Computed values

According to r²SCAN+rVV10, a (001) slab of Ag<sub>2</sub>Zn<sub>8</sub>Ga (C2/m, #12) (19.0 Å thin film) has an electronic density of states near the Fermi level (within about 0.2 eV) of 0.252 states/eV per atom.
At the r2SCAN meta-GGA level, the (101) surface of WMo6 (I4/mmm) (9.3 Å film) shows an electronic density of states near the Fermi level (within about 0.2 eV) of 0.707 states/eV per atom.
According to r²SCAN+SOC, a (100) slab of BaPt<sub>2</sub>Zn<sub>2</sub> (I4/mmm, #139) (10.8 Å thin film) (remark: doubtful) has an electronic density of states near the Fermi level (within about 0.2 eV) of 0.363 states/eV per atom.
At the optB88-vdW level, a (110) slab of CrNi<sub>4</sub> (I4/m, #87) (7.8 Å thin film) shows an electronic density of states near the Fermi level (within about 0.2 eV) of 1.564 states/eV per atom.
According to MS-B86bl, a (101) slab of Au<sub>5</sub>Ag<sub>4</sub>Ge (P4/mmm, #123) (5.7 Å thin film) has an electronic density of states near the Fermi level (within about 0.2 eV) of 0.273 states/eV per atom.
According to BEEF-vdW, the (101) surface of Hf4CuZn (P4/mcc) (5.9 Å film) has an electronic density of states near the Fermi level (within about 0.2 eV) of 1.323 states/eV per atom.
According to r2SCAN meta-GGA, CoSi (P21/c) has an electronic density of states near the Fermi level (within about 0.2 eV) of 0.142 states/eV per atom.
At the r2SCAN meta-GGA level, a (101) slab of La<sub>3</sub>Ta<sub>2</sub>N<sub>6</sub> (t ≈ 12 Å, outermost Ta atoms replaced with Sb) shows an electronic density of states near the Fermi level (within about 0.2 eV) of 0.305 states/eV per atom.
At the HISS level, a (11-20) slab of dititanium nitride (Ti<sub>2</sub>N) (P-31m, #162) (10.2 Å thin film) shows an electronic density of states near the Fermi level (within about 0.2 eV) of 0.406 states/eV per atom.
At the HSE06 hybrid DFT level, a (110) slab of Ir<sub>3</sub>ZnGa<sub>2</sub> (P4/mmm, #123) (6.4 Å thin film) shows an electronic density of states near the Fermi level (within about 0.2 eV) of 0.387 states/eV per atom.
According to optB88-vdW, a (010) slab of Sc<sub>3</sub>Hf<sub>2</sub>ZrN<sub>6</sub> (C2/m, #12) (14.3 Å thin film) has an electronic density of states near the Fermi level (within about 0.2 eV) of 0.374 states/eV per atom.
At the HSE06 hybrid DFT level, NbNiSi2 (P4/nmm) shows an electronic density of states near the Fermi level (within about 0.2 eV) of 0.259 states/eV per atom, a spin polarisation of the electronic states near the Fermi level of -15.44 % and a largest atomic spin magnetic moment of 0.548 Bohr magnetons.
At the r²SCAN+rVV10 level, Ru<sub>4</sub>Ir<sub>4</sub>Ni (I4/mmm, #139) shows an electronic density of states near the Fermi level (within about 0.2 eV) of 0.831 states/eV per atom.
At the optB88-vdW level, the (110) surface of Cr5Ir (P4/mmm) (6.0 Å film) (remark: doubtful) shows an electronic density of states near the Fermi level (within about 0.2 eV) of 1.163 states/eV per atom, a spin polarisation of the electronic states near the Fermi level of 18.06 % and a largest atomic spin magnetic moment of 1.915 Bohr magnetons.
According to DFT (PBEsol), a (110) slab of Pd<sub>2</sub>Au<sub>8</sub>Ag (thickness t ≈ 8 Å (ordered-cell indices), Ni substitution at the outermost Au sites) has an electronic density of states near the Fermi level (within about 0.2 eV) of 0.731 states/eV per atom, a spin polarisation of the electronic states near the Fermi level of -46.32 % and a largest atomic spin magnetic moment of 0.443 Bohr magnetons.
At the HSE06 hybrid DFT level, L21 UNi<sub>2</sub>In shows an electronic density of states near the Fermi level (within about 0.2 eV) of 0.963 states/eV per atom and an average Fermi velocity of 2.343 10⁵ m/s.
According to DFT (PBEsol), a (110) slab of Zr<sub>3</sub>AlN (t ≈ 10 Å, outermost Al atoms replaced with Zn) has an electronic density of states near the Fermi level (within about 0.2 eV) of 0.888 states/eV per atom.
According to HSEsol+SOC, the (11-20) surface of BaSrIrGa (R3m) (6.5 Å film) has an electronic density of states near the Fermi level (within about 0.2 eV) of 0.632 states/eV per atom.
According to r2SCAN meta-GGA, a (11-20) slab of BaMoSbO<sub>6</sub> (P312, #149) (8.1 Å thin film) has an electronic density of states near the Fermi level (within about 0.2 eV) of 0.216 states/eV per atom.
At the DFT (PBEsol) level, the (101) surface of Nb5Ir4Pd (P4/mmm) (5.6 Å film) shows an electronic density of states near the Fermi level (within about 0.2 eV) of 1.215 states/eV per atom.
According to HISS+SOC, a (010) slab of Ca<sub>2</sub>PdAu (thickness t ≈ 9 Å (ordered-cell indices), Cu substitution at the outermost Au sites) (remark: doubtful) has an electronic density of states near the Fermi level (within about 0.2 eV) of 0.373 states/eV per atom.
At the mBEEF level, CaFeC (P4/nmm, #129) shows an electronic density of states near the Fermi level (within about 0.2 eV) of 0.529 states/eV per atom.
At the v2-sregTM level, a (110) film of La2AgCu (about 8 Å thick) shows an electronic density of states near the Fermi level (within about 0.2 eV) of 1.219 states/eV per atom.
At the r2SCAN meta-GGA level, the (10-10) surface of YbZnPb (P63mc) (12.2 Å film) (remark: doubtful) shows an electronic density of states near the Fermi level (within about 0.2 eV) of 2.472 states/eV per atom.